1. a-Al2O3/a-In3GaZn2O8 interface with a nearby oxygen vacancy, interface 2, depth 0.4 Å into a-Al2O3, CN(Al) = 2, CN(Zn) = 2: HSE (remark: one site in one model; this method missed its lab check) isotropic Al-27 hyperfine coupling of the atom with the most spin (charge state +1) 608.9 MHz
2. single Ru impurity atom in a borosilicate glass of composition four B to 15 Si, charge state 0, averaged over cells: DD-PBE0 on r2SCAN geometries (remark: not checked against measurements; the glass is a bond-switching model) barrier to migrate 10 Å from its lowest site 0.89 eV
3. RuSi (Pm-3m), interstitial Si: GGA-PBEsol (remark: not checked against measurements) effective formation energy (stoichiometric crystal at 300 °C) 6.39 eV
4. gaseous GaFBr2, name: dibromofluorogallium: ωB97M-V without VV10//ωB97X-D3(BJ) (remark: not checked against measurements) mean static electronic polarizability 10.3 Å³
5. h-BN, interstitial hydrogen (H_i): r2SCAN+rVV10 with HSE06 band edges (remark: such peaks were too low in GaN) emission peak if radiative (electron capture at charge 0) 1.92 eV
6. monoclinic HfO2, vanadium at the hafnium position, total magnetic moment 1 μB for q = +2 and 0 μB for q = +1: r²SCAN (remark: the same atoms are lower as another defect; one charge would lose its carrier to a band) mass-weighted displacement ΔQ between the charge states (+2/+1) 3.16 amu^½ Å, largest displacement of an atom between the charge states (+2/+1) 0.31 Å
7. amorphous InGaZnO4 with a low mass density of 5.24 g cm⁻³, O atom (neighbours Ga at 1.85 Å (which has 4 O), Zn at 1.87 Å (3 O), Zn at 1.99 Å (4 O)), no defects, quench #3, broadening = 1 eV, energy calibrated to expt. ZnO peak: r2SCAN with half a core hole (remark: such values missed their lab check; a learned potential made the glass) onset of the O K-edge absorption (where the cross-section reaches 0.25 Mb) 532.11 eV, centroid of the O K-edge absorption (over 528 to 548 eV) 538.98 eV, peak energy of the O K-edge absorption (1st of 2 peaks) 535.5 eV, peak energy of the O K-edge absorption (2nd of 2 peaks) 538.9 eV
8. the gas-phase reaction CH3Br → CH3 + Br: CCSD(T)//PBE0-D3(BJ) bond dissociation enthalpy at 298 K 287.4 kJ/mol
9. monoclinic ZrO2 (P2_1/c, No. 14), oxygen vacancy (V_O), charge +2, on the O site with 3 Zr at 2.05 to 2.16 Å, atom: O with 4 Zr at 2.10 to 2.39 Å, 2.2 Å from the defect: HSE06 ΔSCF on r2SCAN geometries (remark: such values missed their lab check) core-level O 1s binding-energy shift (relative to the same site in the perfect crystal) 0.80 eV, core-level O 1s binding-energy shift (relative to the mean over O's sites in the perfect crystal) 1.05 eV
10. Ta2N (P-31m, No. 162), interstitial manganese (Mn_i): optB86b-vdW on r2SCAN geometries (remark: not checked against measurements; it pushes an atom of N off its site) solution energy (against bulk Mn) 4.95 eV
11. bare NiSi (010) substrate (Pnma axes, b < a, c), surface Si atom (bonded to 4 Ni and Si, and to S of the adsorbate; level with the adsorbate-free surface's top heavy atom) beside intact adsorbed thiophene, adsorbed at an areal density of 0.89/nm²: PBEsol ΔSCF on r2SCAN+rVV10 geometries (remark: its lab check passed, but had no case like this; the thin slab distorts; the surface is metastable, as it has a lower form) core-level Si 2p3/2 binding energy (from the Fermi level, calibrated to one measured line) 99.78 eV, core-level Si 2p3/2 binding-energy shift (relative to the substrate's own line) 0.02 eV
12. Si (Fd-3m, No. 227), substitutional Co on the Si site at the interstitial-type Frank partial dislocation, Burgers vector 1/3⟨111⟩, line along ⟨110⟩, fault plane (111), core structure: 5/7 ring, with every atom fourfold, one defect per 15.4 Å of line: r²SCAN (remark: not checked against measurements) transition level above the bulk valence band (+1/0, at the core) 0.27 eV, transition level above the bulk valence band (0/-1, at the core) 0.37 eV, transition level above the bulk valence band (+1/0, in the bulk) 0.19 eV, transition level above the bulk valence band (0/-1, in the bulk) 0.49 eV
13. ZrB12 (Fm-3m, No. 225): RPBE//rev-vdW-DF2 (remark: not checked against measurements) formation energy -0.2 eV per atom
14. N on O's site in amorphous In-Ga-Zn oxide (In:Ga:Zn = 3:1:2), at an O site originally bonded to In at 2.07 Å, In at 2.13 Å, In at 2.15 Å: DD-PBE0 (remark: a learned potential made the glass; not checked against measurements, and a related check on crystals missed; one site in one model) reaction energy of filling the O vacancy (negative if favourable) (from ½N2, charge 0 when empty and -1 when filled, Fermi level at the conduction band minimum) 1.18 eV, reaction energy of filling the O vacancy (negative if favourable) (from ½N2, charge +2 when empty and -1 when filled, Fermi level at the conduction band minimum) 1.56 eV
15. Ti3Al (P6_3/mmc, No. 194), randomly distributed substitutional Al on Ti sites, 8% of Ti sites, equivalent to 6.2 per 100 total lattice sites: GGA-PBEsol density 4.26 g/cm³, volume change from the perfect crystal with as many sites (uncertain by 0.5 points or more) -0.3 %
16. monoclinic ZrO2, space group P21/c, doped with barium (3.12% of cation sites) and containing 1.56% compensating oxygen vacancies, epitaxial constraint: polar phase (001), biaxial strain -2%, orientation of lowest energy for this phase, 1 SQS, Zr31BaO63: GGA-PBEsol (remark: not checked against measurements) energy relative to the polar Pca21 film -26.8 meV per formula unit
17. germanium-doped ZrO2 in the polar Pca2_1 phase, Ge on 3.12% of cation sites, stress-free, Zr31GeO64 SQS supercell, one configuration: r2SCAN+rVV10 volume per cation site 33.85 Å³, mean polar displacement of the anions from their fluorite sites 0.265 Å
18. 3C-carborundum, Er incorporated on the C sublattice, net charge +3, off-centre Er in the optimised geometry, akin to an interstitial with an adjacent vacancy, scattering by mobile carriers omitted: PBEsol (partly with r2SCAN force constants) + T-matrix and Boltzmann transport (remark: the same calculation in r2SCAN missed its lab check on dopants that give free carriers; the defect's scattering is probably a little low; may not be converged in the phonon mesh; from a small supercell, whose images affect the defect strongly) lattice thermal conductivity at 300 K (1e17 defects/cm³) 478 W/(m K), lattice thermal conductivity at 300 K (1e18 defects/cm³) 445 W/(m K), lattice thermal conductivity at 300 K (1e19 defects/cm³) 304 W/(m K), lattice thermal conductivity at 300 K (1e20 defects/cm³) 108 W/(m K)
19. ordered Hf0.5Zr0.5O2 (P-1, No. 2), yttrium at the hafnium position (Y_Hf), atomically ordered alloy: r²SCAN Bader charge of the Y atom (defect charge +1) 2.23 e, Bader charge of the Y atom (defect charge -1) 2.23 e
20. YCo2Si2 (I4/mmm, No. 139): HSE (remark: not checked against measurements) product ρλ of resistivity and mean free path (constant mean free path, along a) 22.6 ×10⁻¹⁶ Ω m², product ρλ of resistivity and mean free path (constant mean free path, along c) 10.1 ×10⁻¹⁶ Ω m², product ρλ of resistivity and mean free path (constant mean free path, averaged over directions) 16.1 ×10⁻¹⁶ Ω m²
21. amorphous In-Ga oxide (In:Ga = 2:1), O atom (bonded to 2 In and 1 Ga at 1.84 to 2.13 Å), defect-free, quenched sample 2: r²SCAN (remark: such values missed their lab check; a learned potential made the glass) quadrupole coupling C_Q of ¹⁷O 3.72 MHz, field-gradient asymmetry η 0.76
22. OH-terminated amorphous SiO2 (4.1 OH nm⁻²), bis(ethylcyclopentadienyl)ruthenium adsorbed on a full inhibitor layer of (3-aminopropyl)triethoxysilane (bound by APTES + H* → SiC7H18NO2* + C2H6O; 1.4 per nm²), in-plane cell area 1.45 nm²: transition-state theory on ωB97M-V//r2SCAN+rVV10 (remark: not checked against measurements; one patch of a glass that a learned potential made; the slab has a lower form; with estimated vibrations) Arrhenius activation energy of molecular desorption (250 °C) 0.87 eV, log10 of the rate constant of molecular desorption in s⁻¹ (150 °C) 7.8, log10 of the rate constant of molecular desorption in s⁻¹ (250 °C) 9.8, log10 of the rate constant of molecular desorption in s⁻¹ (350 °C) 11.2
23. gas-phase reaction WCl5 + Si(OH)(OSiH3)3 → W(OH)Cl4 + SiCl(OSiH3)3, second reactant: a molecular model of a lone silanol; surface modeled: silica: transition-state theory with Eckart tunneling on ωB97M-V//ωB97X-D3(BJ) (remark: not checked against measurements; strong spin-orbit coupling is left out) log10 of the rate constant in cm³ molecule⁻¹ s⁻¹ (100 °C, high-pressure limit) -21.2, log10 of the rate constant in cm³ molecule⁻¹ s⁻¹ (200 °C, high-pressure limit) -20.4, log10 of the rate constant in cm³ molecule⁻¹ s⁻¹ (300 °C, high-pressure limit) -19.8, log10 of the rate constant in cm³ molecule⁻¹ s⁻¹ (400 °C, high-pressure limit) -19.4
24. acid dissociation [Ga(C5H7O2)(H2O)4]²⁺ ⇌ [Ga(C5H7O2)(OH)(H2O)3]⁺ + H⁺ in water, ligand, in any protonation state: acetylacetonate: r2SCAN-D4/SMD//B3LYP-D4 with no outer waters and a literature proton hydration energy (remark: the same calculation in ωB97M-V/SMD missed its lab check; the method's mean absolute error on like measurements is 4.0 log units) pKa at 25 °C -0.3
25. FCC Rh (111)/C40 TaSi2 (0001) heterostructure, layers bottom-up, 3:1 surface cells, max. strain 1.3%, close-packed directions parallel: PBEsol+SOC + Landauer transport (remark: the same calculation in r2SCAN missed its lab check on sharp joins of pure metals; an idealized interface) specific resistance 2.32 fΩ m², mean electron reflection probability (incident from the lower Rh) 88.2 %, mean electron reflection probability (incident from the upper TaSi2) 27.6 %, Landauer conductance per area 0.2499 ×10¹⁵ S/m²
26. Co atom inserted into amorphous Al2O3, defect charge +1, energetically preferred site of each cell, arithmetic mean over cells: r²SCAN (remark: a learned potential made the glass) Bader charge of Co 0.71 e, net spin moment 2 μB
27. (110) SrO/BaO superlattice in the rock-salt structure, repeating sequence of 1 then 1 cation planes, unstressed cell: HSE06 on r2SCAN+rVV10 geometries (remark: not checked against measurements) energy relative to 0.5 rock-salt SrO + 0.5 rock-salt BaO 96.7 meV per formula unit
28. polar o-ZrO2 with 6.25% of the cations replaced by Sc and 1.56% of the O sites left vacant as compensation, film orientation (111), -1% biaxial strain, Zr30Sc2O63 simulation cell, one quasi-random structure: GGA-PBEsol (remark: not checked against measurements) mean static permittivity (at fixed strain) 25.3, static permittivity normal to the film (at fixed strain) 25.5, mean optical permittivity 5.46, static permittivity along the long axis a (at fixed strain) 21.7, static permittivity along b (at fixed strain) 26.8, static permittivity along the polar axis c (at fixed strain) 27.4
29. gaseous Si2H5(NiPr2)⁻, doublet, anion of: (diisopropylamino)disilane: ωB97X-D3(BJ) (remark: the ion is at best metastable) least positive Hirshfeld charge on one CH3 group -0.03 e, most positive Hirshfeld charge on one CH3 group -0.02 e, Hirshfeld charge on each CH group 0.01 e, Hirshfeld charge on the N atom -0.27 e, Hirshfeld charge on the SiH2 group -0.14 e, Hirshfeld charge on the SiH3 group -0.53 e
30. the reaction IrCl3* + Si* → IrCl2* + SiCl* on Ir(111): RPBE//rev-vdW-DF2 (remark: the barrier may be too low, as DFT didn't follow the whole path; a lower minimum lies just before the saddle) activation barrier from the separately adsorbed reactants 0.05 eV
31. gas-phase reaction [Y(tBu)3]2 → 2 Y(tBu)3: a collision-limit estimate on PBE0-D3(BJ) (remark: not checked against measurements) log10 of an upper bound on the high-pressure rate constant in s⁻¹ (200 °C) 2.1, log10 of an upper bound on the high-pressure rate constant in s⁻¹ (300 °C) 5.4, log10 of an upper bound on the high-pressure rate constant in s⁻¹ (400 °C) 7.8
32. Rh + Ta system (two neutral atoms in free space), lowest electronic state found, relative to the separated-atom limit: scalar-relativistic r2SCAN (remark: not checked against measurements; lacks spin-orbit coupling, which matters here) interaction energy (1.1 Å apart) 130.6 eV, interaction energy (1.2 Å apart) 77.62 eV, interaction energy (1.3 Å apart) 44.75 eV, interaction energy (1.4 Å apart) 24.36 eV, interaction energy (1.5 Å apart) 11.83 eV, interaction energy (1.6 Å apart) 4.236 eV